Calculated properties

When non-crystalline Ge–Si–Se (40 at.% Ge, 13 at.% Si and 47 at.% Se) is calculated with r2SCAN meta-GGA (remark: a learned potential made the glass), the ε_s is 15.577.

When amorphous Al95Ta5 oxide is calculated with r2SCAN meta-GGA (remark: a learned potential made the glass), the ε_s is 8.652.